Computed values

model 2 of the a-SiO₂/a-InGaZnO₄ interface with a nearby O vacancy and added F, z = 0.4 Å into amorphous SiO₂, with z = 0 at interface 1; HISS (remark: one site in one model; includes a wider rearrangement of the stack; not checked against measurements); ΔE of the passivation reaction with F₂ molecules as reference, E_F = midgap of a-InGaZnO₄ (ΔE < 0 exothermic) -5.84 eV; energy change on passivation from HF, evolving 1/2 H₂, with the Fermi level at midgap of amorphous InGaZnO₄ (exothermic < 0) -2.80 eV